cubic Ba$_{2}$TiNbO$_{6}$ (#225) | MACE-MPA-0 (machine-learned potential) | bulk modulus B 156 GPa
monoclinic Lu$_{4}$S$_{5}$O (#5) | DFT-PBEsol | bulk modulus B 86 GPa
trigonal Fe$_{6}$SnGe$_{2}$Si$_{3}$ (#156) | PET-OMat-S (machine-learned potential) | bulk modulus B 147 GPa
tetragonal Cu$_{3}$MgCd$_{2}$P$_{4}$ (#111) | SevenNet-0 (machine-learned potential) | bulk modulus B 80 GPa
orthorhombic Fe$_{5}$Ni (#65) | EAM (force field) | bulk modulus B 164 GPa
tetragonal CsPbBr$_{2}$Cl (#123) | MACE-MPA-0 (machine-learned potential) | bulk modulus B 21 GPa
orthorhombic Ga$_{4}$AlSb$_{5}$ (#44) | DFT-PBEsol | bulk modulus B 52 GPa
lonsdaleite (C) (#194) | DFT-r2SCAN | bulk modulus B 451 GPa; vs experimental value: C (diamond, Fd-3m): bulk modulus = 442 GPa (isothermal)
tetragonal PtIr$_{2}$Au$_{3}$ (#99) | PET-MAD-S 1.6 (machine-learned potential) | bulk modulus B 175 GPa
cubic Al$_{4}$SbAs$_{3}$ (#215) | LAK | bulk modulus B 66 GPa
GeSn3Si2N8 (Pm) | MACE-MPA-0 (machine-learned potential) | bulk modulus B 142 GPa
tetragonal RuCuAl$_{4}$ (#97) | PET-OMAD-S (machine-learned potential) | bulk modulus B 98 GPa
hexagonal LaYCl$_{6}$ (#174) | DFT-PBE | bulk modulus B 35 GPa
monoclinic CaSc$_{2}$Te$_{2}$Se$_{2}$ (#10) | PET-OMat-S+D3(BJ) (machine-learned potential) | bulk modulus B 44 GPa
cubic InGa$_{3}$Sb$_{4}$ (#215) | PET-OMAD-S (machine-learned potential) | bulk modulus B 48 GPa
AuCuCd2Pb2 (F222) | PET-MAD-S 1.6 (machine-learned potential) | bulk modulus B 61 GPa
cubic Fe$_{3}$Mo (#225) | SevenNet-0 (machine-learned potential) | bulk modulus B 200 GPa
Ba2SrPbO (P4/mmm) | MACE-MPA-0 (machine-learned potential) | bulk modulus B 38 GPa
orthorhombic PdNiSi$_{2}$ (#25) | DFT-PBEsol | bulk modulus B 178 GPa
MnBi2Se2Te2 (R-3m) | SevenNet-l3i5+D3(BJ) (machine-learned potential) | bulk modulus B 40 GPa
Au3CuSn4 (C2/m) | MACE-MPA-0 (machine-learned potential) | bulk modulus B 73 GPa
monoclinic Ag$_{2}$Al$_{2}$Se$_{3}$S (#5) | MACE-MPA-0 (machine-learned potential) | bulk modulus B 52 GPa
triclinic Li$_{8}$SnWO$_{8}$ (#2) | MACE-MPA-0 (machine-learned potential) | bulk modulus B 66 GPa
tetragonal Li$_{2}$MgHg (#123) | AM05 | bulk modulus B 32 GPa